DFT results

GGA-PBE run on HINaRb [P4mm], Te substitutional on I, 12.5% Te doping finished: net spin moment of the cell = 1 μB, largest spin moment on one atom = 0.278 μB
GGA-PBEsol run on Al3GaO6 [R3], Ge substitutional on Ga, sublattice concentration 1/4 finished: net spin moment of the cell = 0.997 μB, largest spin moment on one atom = 0.334 μB
r2SCAN+D3(BJ) run on zinc-blende GaAs [F-43m], neutral H interstitial, 32-atom cell finished: net spin moment of the cell = 0.926 μB, largest spin moment on one atom = 0.156 μB
r²SCAN run on zincblende zinc telluride, neutral H in an interstitial position, 32-atom supercell (remark: doubtful) finished: net spin moment of the cell = 0.485 μB, largest spin moment on one atom = 0.120 μB